DFT results

Pd diffusion along the (11-22)[1-100] symmetric tilt grain boundary in hcp Ru / PBEsol (remark: the same calculation in r2SCAN missed its lab check) / Pd_Ru–V_Ru pair migration barrier along [1-100] 2.23 eV / Pd_Ru–V_Ru pair migration barrier along [11-2-3] 1.40 eV